At the optB88-vdW//r2SCAN+rVV10 level, the reaction O-H* + HfCp2Me2 → O-Hf(C5H5)2Me* + CH4 (HfCp2Me2 = bis(cyclopentadienyl)dimethylhafnium) on methylated amorphous SiO2 with 2.8 × 10¹⁴ Si-CH3/cm² and 1.4 × 10¹⁴ OH/cm² (SiOCH model) (1.45 nm² cell) (remark: r2SCAN+rVV10 missed its lab check on barriers; one patch of a glass that a learned potential made; the slab may have a lower form) shows a reaction barrier from the adsorbed state of 0.41 eV and an E_TS relative to the separated reactants of -0.52 eV.
According to r2SCAN+rVV10, the reaction SiCl2(g) + Cl* → SiCl3* (insertion in a surface bond) at a surface Si atom on Cl/Si(111) (1.15 nm² cell) (remark: not checked against measurements) has an energy barrier measured from the adsorbed state of 0.88 eV, an E_TS relative to separated reactants of 0.61 eV, a backward reaction barrier of 1.53 eV and an overall energy barrier (largest rise from any state to a later one) of 0.88 eV.
According to r2SCAN+rVV10, the reaction WCl5 → WCl5* (in which the surface's Si-N bond parts) on non-crystalline Si3N4 with 4.3 surface NH2 and 4.3 surface NH per square nanometer (1.16 nm² cell) (remark: this method missed its lab check on barriers; includes a surface proton's move; its edge-sharing tetrahedra may be unusually reactive; one patch of a glass that a learned potential made; the slab has a lower form) has a reaction barrier from the adsorbed state of 1.23 eV.